DFT-LDA predicts that tetragonal TiVO4 (I-4m2) (starting structure Pmn2_1) has a density of states within about 0.4 eV of the Fermi energy of 0.472 states/eV per atom, a spin polarization around the Fermi energy of 63.71 %, a largest local spin magnetic moment μ_spin of 0.725 μB and a structural energy difference relative to the P21/c form of 21.47 meV atom⁻¹.
DFT-LDA gives orthorhombic MoReS2Te2 (Imm2) ((001) biaxial strain, ε = +2.4%) (remark: doubtful: the average over energy may be far from the value at the Fermi level itself, and can even change the other way) a density of states within about 0.4 eV of the Fermi energy of 0.440 states/eV per atom.
GGA-PBEsol gives CoNi4Si10 (I4/mmm) (+0.5% biaxial strain in the (001) plane) a density of states within about 0.4 eV of the Fermi energy of 0.233 states/eV per atom, a strain energy per atom of 0.217 meV atom⁻¹ and a mean in-plane stress σ_∥ (positive = tensile) of 0.848 GPa.
GGA-PBE gives CoCu (Fd-3m) a density of states within about 0.4 eV of the Fermi energy of 0.918 states/eV per atom, a spin polarization around the Fermi energy of -64.64 % and a largest local spin magnetic moment μ_spin of 1.615 μB.